We ran DFT (LDA) on a neutral O vacancy (next to 1 La and 3 Y) in LaYCN2O2 (P3m1) (28-atom cell, from the pure elements) (remark: doubtful: it includes the strain energy of another functional's geometry) and found that its energy of formation is 7.01 eV.

When a neutral N vacancy (site 2 of 2) in Zr8Ga4CN3 (P-3m1) (48-atom cell, from the pure elements) is calculated with PET-OMAD-S (machine-learned potential), the energy of formation is 4.60 eV.

When a neutral Pd vacancy in PdSn2 (Fm-3m) (24-atom cell, Sn-rich) is calculated with r2SCAN+D3(BJ), the energy of formation is 0.59 eV.

We ran DFT-r2SCAN on a neutral N-site vacancy (V<sub>N</sub>) (site 3 of 4) in monoclinic Hf<sub>3</sub>Zr<sub>3</sub>Nb<sub>2</sub>N<sub>8</sub> (C2/m) (pure-element reservoirs, 48-atom supercell) and found that its energy of formation is 3.67 eV.

We ran DFT-r2SCAN on a neutral W antisite on the Nb site (W<sub>Nb</sub>) in tetragonal NbW<sub>2</sub>Mo<sub>5</sub> (I4/mmm) (pure-element reservoirs, 32-atom supercell) and found that its energy of formation is 0.43 eV.

We ran DFT-HSE06 on a neutral Hf-site vacancy (V<sub>Hf</sub>) (15-fold site) in monoclinic Hf<sub>10</sub>PtSb<sub>5</sub> (C2) (pure-element reservoirs, 32-atom supercell) (remark: doubtful: it includes the strain energy of another functional's geometry) and found that its energy of formation is 2.12 eV.

When a neutral La antisite on the Al site (La<sub>Al</sub>) (site 1 of 3) in tetragonal La<sub>2</sub>AgCu<sub>3</sub>Al<sub>4</sub> (P-4m2) (pure-element reservoirs, 30-atom supercell) is calculated with r2SCAN+SOC, the energy of formation is 1.72 eV.

When a neutral S-site vacancy (V<sub>S</sub>) in hexagonal Ti<sub>4</sub>InN<sub>2</sub>S (P-6m2) (pure-element reservoirs, 32-atom supercell) is calculated with r2SCAN+rVV10, the energy of formation is 3.76 eV.

When a neutral Cu-site vacancy (V<sub>Cu</sub>) (site 1 of 2) in hexagonal AgCu<sub>6</sub>In (P-6m2) (pure-element reservoirs, 24-atom supercell) is calculated with DFT-PBEsol, the energy of formation is 0.79 eV.

When a neutral Sr-site vacancy (V<sub>Sr</sub>) (next to 6 Pt) in orthorhombic Sr<sub>4</sub>Pt<sub>3</sub>Ga (Pmm2) (pure-element reservoirs, 32-atom supercell) is calculated with DFT-r2SCAN, the energy of formation is 3.14 eV.

When a neutral Ga antisite on the P site (Ga<sub>P</sub>) in orthorhombic Ga<sub>4</sub>PAsSb<sub>2</sub> (Pmm2) (pure-element reservoirs, 32-atom supercell) is calculated with DFT-HSE06 (remark: doubtful: it includes the strain energy of another functional's geometry), the energy of formation is 1.96 eV.

We ran DFT-HSE06 on a neutral O-site vacancy (V<sub>O</sub>) (4-fold site) in CaH<sub>2</sub>O<sub>2</sub>-II (pure-element reservoirs, 40-atom supercell) and found that its energy of formation is 3.96 eV.

We ran PET-OMat-S (machine-learned potential) on a neutral Zr-site vacancy (V<sub>Zr</sub>) in tetragonal ZrNiGe<sub>2</sub> (P4/nmm) (pure-element reservoirs, 32-atom supercell) and found that its energy of formation is 3.68 eV.

We ran MACE-MPA-0 (machine-learned potential) on a neutral Cd-site vacancy (V<sub>Cd</sub>) (site 2 of 3) in rhombohedral Cd<sub>5</sub>Sn<sub>3</sub>Se<sub>8</sub> (R-3m) (pure-element reservoirs, 32-atom supercell) and found that its energy of formation is 0.83 eV.

When a neutral Na-on-Ir antisite in NaIrS2 (R-3m) (28-atom cell, from the pure elements) is calculated with WC (remark: doubtful: it includes the strain energy of another functional's geometry), the energy of formation is -0.02 eV.

When a neutral As-site vacancy (V<sub>As</sub>) (site 3 of 3) in monoclinic In<sub>5</sub>Ga<sub>3</sub>As<sub>3</sub>Sb<sub>5</sub> (Cm) (pure-element reservoirs, 32-atom supercell) is calculated with DFT-r2SCAN (remark: doubtful), the energy of formation is 2.50 eV.

When a neutral Pd-site vacancy (V<sub>Pd</sub>) (site 1 of 4) in tetragonal Pd<sub>9</sub>Al<sub>2</sub>Bi (P4/mmm) (pure-element reservoirs, 48-atom supercell) is calculated with vdW-DF3-opt1 (remark: doubtful: it includes the strain energy of another functional's geometry), the energy of formation is 0.78 eV.

We ran DFT-PBEsol on a neutral interstitial B atom (B<sub>i</sub>) in trigonal Y<sub>3</sub>PdIn<sub>2</sub>Al<sub>3</sub> (P31m) (pure-element reservoirs, 27-atom supercell) and found that its energy of formation is 1.34 eV.

When a neutral Ar interstitial in Cu2ZnGeS2Se2 (Fmm2) (40-atom cell, from the pure elements) is calculated with DFT-PBEsol, the energy of formation is 3.48 eV.

When a neutral As-on-Ga antisite (site 2 of 3) in In4Ga3PAs6 (P1) (28-atom cell, from the pure elements) is calculated with DFT-PBEsol, the energy of formation is 1.91 eV.

We ran r2SCAN+D3(BJ) on a neutral Ga-site vacancy (V<sub>Ga</sub>) (site 5 of 6) in triclinic InGa<sub>3</sub>TeSe<sub>3</sub> (P1) (pure-element reservoirs, 32-atom supercell) (remark: doubtful) and found that its energy of formation is 2.46 eV.

We ran r2SCAN+SOC on a neutral Ta-site vacancy (V<sub>Ta</sub>) (next to 1 Mo and 7 W) in orthorhombic Ta<sub>6</sub>W<sub>5</sub>Mo (Immm) (pure-element reservoirs, 24-atom supercell) (remark: doubtful: it includes the strain energy of another functional's geometry) and found that its energy of formation is 5.14 eV.

We ran MS-B86bl on a neutral Zr-site vacancy (V<sub>Zr</sub>) in tetragonal Mg<sub>2</sub>Hf<sub>2</sub>Zr (I4/mmm) (pure-element reservoirs, 25-atom supercell) (remark: doubtful: it includes the strain energy of another functional's geometry) and found that its energy of formation is 2.85 eV.

When a neutral N-site vacancy (V<sub>N</sub>) (next to 3 Ge and 1 Zn) in rhombohedral ZnGeN<sub>2</sub> (R3m) (pure-element reservoirs, 28-atom supercell) is calculated with LAK (remark: doubtful: it includes the strain energy of another functional's geometry), the energy of formation is 2.98 eV.